PW91 predicts that CsCl-type ruthenium monosilicide (pressurized to 12 GPa) has a V/N of 12 Å3/atom.